{"formula": "Bi₂RuZr₆", "sg": "P31m", "xc": "HSE", "density of states within about 0.4 eV of the Fermi level [states/eV per atom]": 0.689}
{"formula": "Al₅Ag₂Sr", "sg": "Immm", "case": "Mg incorporated on the Ag sublattice, 1/8 substitution", "xc": "r2SCAN+D3(BJ)-ATM", "density of states within about 0.4 eV of the Fermi level [states/eV per atom]": 0.280}
{"formula": "MgNiSi", "sg": "Pnma", "case": "Co substituting for Ni, 1 in 8", "xc": "DFT-LDA", "density of states within about 0.4 eV of the Fermi level [states/eV per atom]": 0.368}
{"formula": "Cu₂ZrCa", "sg": "P4/mmm", "case": "neutral missing Cu atom, supercell of 32 atoms", "xc": "r²SCAN", "density of states within about 0.4 eV of the Fermi level [states/eV per atom]": 0.782}
{"formula": "Pt₂Se₃", "sg": "C2/m", "case": "neutral Se self-interstitial, supercell of 30 atoms", "xc": "r2SCAN+rVV10", "density of states within about 0.4 eV of the Fermi level [states/eV per atom]": 0.262}
{"formula": "HfWN", "sg": "P3m1", "case": "neutral W-on-Hf antisite, 27-atom cell", "xc": "rev-vdW-DF2", "density of states within about 0.4 eV of the Fermi level [states/eV per atom]": 0.414}
{"formula": "ScCoFeSi2", "sg": "I-4m2", "xc": "GGA-PBEsol", "density of states within about 0.4 eV of the Fermi level [states/eV per atom]": 0.650}
{"formula": "Rh3NiAl4", "sg": "P4/mmm", "xc": "GGA-PBEsol", "density of states within about 0.4 eV of the Fermi level [states/eV per atom]": 0.364}
{"formula": "Fe₄NbTi", "sg": "F4̄3m", "xc": "GGA-PBEsol", "density of states within about 0.4 eV of the Fermi level [states/eV per atom]": 1.308, "spin polarisation near the Fermi level [%]": -9.55, "largest spin moment on one atom [μB]": 1.028}
{"formula": "MgTiPdIn", "sg": "P4mm", "case": "Co substituting for Pd, 25% Co", "xc": "optB88-vdW", "density of states within about 0.4 eV of the Fermi level [states/eV per atom]": 0.716}
{"formula": "ZrTe₂", "sg": "Cmc2₁", "xc": "r²SCAN", "remark": "doubtful", "density of states within about 0.4 eV of the Fermi level [states/eV per atom]": 0.255}
{"formula": "Zr5Sb3As", "sg": "P63/mcm", "case": "Sn substituting for Sb, 1 in 12", "xc": "DFT-LDA", "density of states within about 0.4 eV of the Fermi level [states/eV per atom]": 0.559}